Calculated properties

Calculations on tetragonal Ag1 Hf4 In3 (I4/mmm, no. 139) with PET-OMat-S (machine-learned potential) yield a K0 of 100 GPa.